Simulation summary

| Compound | Symmetry | System | Method | Remark | Result |
|---|---|---|---|---|---|
| gaseous InH2Me | - | name: dihydrido(methyl)indium | ωB97M-V//ωB97X-D3(BJ) | - | change in the cation's energy on relaxing from the neutral's geometry -1.11 eV; change in the anion's energy on relaxing from the neutral's geometry -0.30 eV |
| amorphous InGaZnO4 of low density (5.24 g/cm³) | - | O atom (bonded to 2 In, 1 Ga and 1 Zn; 3.21 Å from the defect) at interstitial H (charge -1; as a hydroxyl; nearest metals Zn at 2.6 Å, In at 2.7 Å, In at 2.7 Å, Ga at 3.0 Å and Ga at 3.3 Å) | r2SCAN meta-GGA | such values missed their lab check; a learned potential made the glass; metals trap two of the electrons, and in HSE06 such forms are almost never as stable as charge +1; includes a lasting rearrangement of the glass | quadrupole coupling C_Q of ¹⁷O 3.83 MHz; field-gradient asymmetry η 0.19 |
| the gas-phase dissociation Nb(OH) → Nb + OH | - | - | B2GP-PLYP-D3(BJ)//ωB97X-D3(BJ) | not checked against measurements | bond dissociation energy at 0 K 4.78 eV |
| atomic O adsorbed on bare tetragonal SrTiO3(001), SrO-ended | - | adsorbate surface density 0.83 × 10¹⁸ m⁻² | RPBE-D3//r2SCAN+rVV10 | not checked against measurements; the real surface's reconstruction is left out | adsorption energy (negative if bound) -3.02 eV; adsorption energy (against half a free O2 molecule) -0.12 eV |
| non-crystalline SiO2 with 4.1 surface OH groups per square nanometer | - | HfCl4 adsorbed on a full inhibitor layer of benzotriazole (bound by benzotriazole + OH* → C6H4N3* + H2O; 2.1 per nm²), less one molecule per cell,, in-plane cell area 1.45 nm² | HSE06-D3(BJ)//r2SCAN+rVV10 | not checked against measurements; one patch of a glass that a learned potential made; the reference layer relaxed to a lower form; the slab has a lower form | molecular adsorption energy (negative if bound) -1.42 eV |
| elementary step NiI* → Ni* + I* on Ni/Si-terminated NiSi(111) | - | - | rev-vdW-DF2 | this method puts whole depositions too far uphill | reaction energy (each species adsorbed separately) 0.10 eV |
| *IrHCl2 → *IrCl2 + *H over Ir(111) | - | - | RPBE//rev-vdW-DF2 | this method puts whole depositions too far uphill; a bond is so stretched that an adsorbate may be little more than its pieces | reaction energy (each species adsorbed separately) 0.14 eV |
| silicon (Si) | Fd-3m | interstitial K at the 90° Shockley partial, Burgers vector 1/6⟨112⟩, line along ⟨110⟩, glide plane (111), core structure: glide set, with the double-period reconstruction, one defect per 15.4 Å of line | HSE06 on r2SCAN geometries | not checked against measurements | most stable charge state (at the core, Fermi level at mid-gap) 1 e; most stable charge state (in the bulk, Fermi level at mid-gap) 1 e; transition level above the bulk valence band (+1/-1, in the bulk) 0.87 eV |
| gas-phase reaction TiCp(NMe2)3 + HF → TiCpF(NMe2)2 + HNMe2 | - | - | CCSD(T)//PBE0-D3(BJ) | not checked against measurements; the reactants first form a complex; the barrier from the reactants' complex may be much higher | activation enthalpy at 298 K (one step, from separated reactants) -29.3 kJ/mol |
| molybdenum disilicide (MoSi2) | I4/mmm | free-standing 0.59 nm thick (101) film, 6 atomic planes, both sides ending in Si 0.99 Å above the adjacent Mo plane as cut, ordered F overlayer adsorbed on the upper side at 7.4 atoms nm⁻², current in the [010] direction at 300 K | PBEsol on rescaled r2SCAN geometries | not checked against measurements | ballistic conductance per width 3.00 G₀/nm; ballistic conductance per cross-sectional area 0.393 ×10¹⁵ S/m²; ratio to the bulk's ballistic conductance per area 3.34; ratio to the bulk's conductivity (at the same constant relaxation time) 2.33; ratio to the clean film's ballistic conductance (along the same crystal direction) 0.584 |
| wurtzite-type Al0.67Sc0.33N doped with hafnium on 4.17% of the cation sites and carbon on 4.17% of the anion sites | - | zero stress, one Al30Sc16Hf2C2N46 special quasirandom structure (SQS) | r2SCAN meta-GGA | the same calculation in HSE06 missed its lab check | calculated band gap (counting any defect levels) 2.65 eV |
| clean Cu(111) | - | ordered monolayer of the thiol C6H5F9S (R-SH → RS* + ½ H2, R = 1H,1H,2H,2H-perfluorohexyl), packing density 2.6 molecules/nm², 1 per supercell | optB88-vdW on rev-vdW-DF2 geometries | this kind of calculation missed its lab check; without the metal adatoms that real thiolates bind; such changes were mostly too negative; noisy by about 0.05 eV | change in work function on coating 0.24 eV |